{"compound": "diamond(111), with one H on each top C atom", "system": "surface C atom (bonded to 3 C, and to Hf of the adsorbate; 0.1 Å above the adsorbate-free surface's top heavy atom) beside the adsorbed product of the step C-H* + Hf(NMe2)4 → C-Hf(NMe2)3* + HNMe2, coverage 1.14 per nm²", "method": "r²SCAN+rVV10", "remark": "the product may have lower forms", "r(C-C) [Å]": 1.55, "C–Hf(ads) bond length [Å]": 2.47}